First-principles data

Q: What does r²SCAN-D4/SMD//B3LYP-D4 give for H3PO4-assisted hydrolysis of the Si–N bond in the silicon nitride cluster model Si(NH2)F2-NHSiH3 in aqueous solution (associative pathway, 3 additional explicit waters, etchant concentration 1 mol/L) (remark: this method missed its lab check)?
A: The Gibbs free energy of intermediate 7 (adduct) relative to the separated reactants at 25 °C is -64.2 kJ/mol, the Gibbs energy of the eighth transition state relative to the separated reactants (Si-N breaks, 25 °C) is -17.3 kJ/mol and the Gibbs free energy of the product complex relative to the separated reactants at 25 °C is -72.9 kJ/mol.